Computed values

HISS run on ZnAgCuSiSTe3 (P1, triclinic) finished: atomic volume = 25.7 Å³ per atom